orthorhombic ZnRu4Ta3 in Pmmm; r²SCAN; ε_2^inter(0.5 eV) 42; ε_2^inter(0.75 eV) 28; ε_2^inter(1 eV) 24; ε_2^inter(1.25 eV) 22; ε_2^inter(1.5 eV) 22; ε_2^inter(2 eV) 27